At the AMSET without the carriers' screening of phonons (r2SCAN's bands fitted to HSE06's, with spin-orbit coupling) level, AgZnGaS3 (space group Cc) (temperature: 300, bands: hse06, carriers: holes, doping: 19) shows a hole mobility at room temperature (AMSET) of 17 cm2/V·s, an AMSET hole mobility along the second-best axis at room temperature of 8 cm2/V·s, a fraction of hole scattering due to polar phonons in the pure crystal at room temperature of 93 %, an intrinsic hole–polar-phonon scattering rate at room temperature of 79.0 per ps, an AMSET-calculated mobility at room temperature for a hole concentration of 10¹⁹ cm⁻³ of 9 cm2/V·s and a σ (p = 10¹⁹ cm⁻³, 300 K, AMSET) of 15 S/cm.